monoclinic Nb$_2$V$_4$O$_9$ [Cc, no. 9]; r2SCAN (remark: the magnetic order is undecided); largest atomic magnetic moment 1.82 Bohr magnetons; μ$_{0M}$ 0.00 T; FM stabilisation energy against the most favourable competing order -234 meV per magnetic atom
triclinic BaCo$_2$SnN$_2$ [P1, no. 1]; r2SCAN (remark: the magnetic order is undecided); largest atomic magnetic moment 2.00 Bohr magnetons; μ$_{0M}$ 0.36 T; absolute value of the spin polarization at E$_F$ 10 %; FM stabilisation energy against the most favourable competing order 0.0 meV per magnetic atom
MnTiNbN2 [P4/nmm]; r2SCAN; largest atomic magnetic moment 2.61 Bohr magnetons; μ$_{0M}$ 0.00 T; absolute value of the spin polarization at E$_F$ 0.00 %; FM stabilisation energy against the most favourable competing order -130.1 meV per magnetic atom
trigonal V$_3$CrFe$_2$ [P$\bar{3}$m1, no. 164]; r2SCAN; largest atomic magnetic moment 2.48 Bohr magnetons; μ$_{0M}$ 0.20 T; absolute value of the spin polarization at E$_F$ 9 %